First-principles data

Compound & Symmetry & Case & Method & Remark & Result \\
\hline
sapphire (Al$_{2}$O$_{3}$) & - & N$_\text{i}$ center, charge state +1, total spin 1, approximate point group C1 & DD-PBE0 on HSE06 geometries & a lower, rearranged state exists; the ground state is unsure & N↑ − N↓ summed over all Al atoms 0.06 electrons; N↑ − N↓ summed over all N atoms 1.16 electrons; N↑ − N↓ summed over all O atoms 0.78 electrons \\
wurtzite AlN & P63mc & O on N's site, charge 0, spin 1/2, about Cs symmetry & HSE06 hybrid DFT & this charge is never the stable one & N↑ − N↓ summed over all Al atoms 0.59 electrons; N↑ − N↓ summed over all N atoms 0.30 electrons; N↑ − N↓ summed over all O atoms 0.11 electrons \\
c-Si & - & (C$_\text{i}$ + Al$_\text{Si}$) complex, q = 0, S = 1/2, approximately C_2v symmetry & DD-PBE0 on HSE06 geometries & - & N↑ − N↓ summed over all Al atoms 0.01 electrons; N↑ − N↓ summed over all C atoms 0.52 electrons; N↑ − N↓ summed over all Si atoms 0.47 electrons \\
quartz (SiO$_{2}$) & P3$_{2}$21, #154 & (V$_\text{O}$ + Al$_\text{Si}$) complex, q = 0, S = 1/2, approximately C1 symmetry & DD-PBE0 on HSE06 geometries & this charge is never the stable one & N↑ − N↓ summed over all Al atoms 0.16 electrons; N↑ − N↓ summed over all O atoms 0.26 electrons; N↑ − N↓ summed over all Si atoms 0.59 electrons \\
bixbyite In2O3 & Ia-3 & Al on In's site, charge +1, spin 1/2, on the In site with 6 O at a mean 2.19 Å, about C2 symmetry & HSE06 hybrid DFT & - & N↑ − N↓ summed over all Al atoms -0.01 electrons; N↑ − N↓ summed over all In atoms -0.02 electrons; N↑ − N↓ summed over all O atoms 1.03 electrons \\